4H-SiC (P63mc), Cl on C's site next to P on C's site, 4H polytype, charge -1, spin 1/2, on the hexagonal site of C and the quasi-cubic site of C, about C1 symmetry, nucleus: Cl with 2 Si at 2.13 to 2.38 Å, part of the defect, 2.38 Å from the atom with the most spin by HSE06 (remark: probably depends on the cell's size; the isotropic part lacks core polarization; in a test radical the isotropic part was over 25% off the all-electron value) -> a<sub>iso</sub>(³⁵Cl) 33.9 MHz, axial part b of the chlorine-35 hyperfine interaction (where A∥ = a + 2b) 2.75 MHz
alpha-Al2O3 (R-3c), Cl on O's site next to La on Al's site, charge 0, spin 1/2, about C1 symmetry, nucleus: Cl with 3 Al at 2.13 to 2.25 Å and 1 La at 2.61 Å, part of the defect, 2.61 Å from the atom with the most spin by r²SCAN on HSE06 geometries (remark: this charge is never the stable one; the isotropic part lacks core polarization; in a test radical the isotropic part was over 25% off the all-electron value) -> a<sub>iso</sub>(³⁵Cl) 0.62 MHz, axial part b of the chlorine-35 hyperfine interaction (where A∥ = a + 2b) -0.31 MHz